{"formula": "Pb/Si (111)", "xc": "DFT-r2SCAN", "interface energy [J/m²]": 0.62}